Computed values

Crystal, Symmetry, Method, Result
RhFe₃, Immm, r2SCAN, colour CIELAB (L*) 79; colour CIELAB (a*) 1; colour CIELAB (b*) 2; colour CIELAB (C*) 2
RhV₆Ge, Pm3̄, r2SCAN, field gradient Vzz (V) -2.58 ×10²¹ V/m²; field gradient's asymmetry (V) 0.64; quadrupole coupling size (V) 3.25 MHz; highest NQR line (V) 0.666 MHz; field gradient Vzz (Rh) 0.00 ×10²¹ V/m²; field gradient Vzz (Ge) 0.00 ×10²¹ V/m²